| Formula | Case | Method | Remark | Harmonic band position averaged over modes with intensities as weights [1/cm] |
|---|---|---|---|---|
| α-quartz SiO2(0001) with 9.7 geminal silanols per nm² | band of the bend of OH bonded to Si (mixed with the antisymmetric Si-O stretch of OH bonded to Si; motion of the slab's own bonds; the lower in wavenumber of 2 such; 5 modes per cell), simulation cell of 1.4 nm² | rev-vdW-DF2 | such values missed their lab check in r2SCAN+rVV10 | 997 |
| β-Si3N4(10-10) with 4.5 NH2 and 4.5 NH per nm² | band of the N-H stretch of NH bonded to two Si (6 modes per cell), 1.3 nm² cell | PBEsol | such values missed their lab check in r2SCAN+rVV10 | 3392 |